DFT results

With HSE06 on r2SCAN geometries, we obtain for an In atom (neighbours O at 2.04, 2.09, 2.10, 2.11 and 2.26 Å; nearest metal Zn at 2.85 Å; 6.44 Å from the defect) at an O vacancy holding one H (charge 0; as H on metal; the missing O was bonded to 2 Ga and 2 Zn; nearest metals Ga at 1.7 Å, Zn at 2.5 Å, Ga at 2.9 Å, In at 3.3 Å and Zn at 3.5 Å) in InGaZnO4 (amorphous, low density, 5.24 g/cm³) (remark: a learned potential made the glass; this form is never the stable one in HSE06) a l = 0 component of the spin population in the atom's PAW augmentation sphere of 0.002 electrons, a n_p↑ − n_p↓ within the atomic PAW sphere of 0.002 electrons and a d-orbital spin population in the atom's PAW sphere of 0.001 electrons.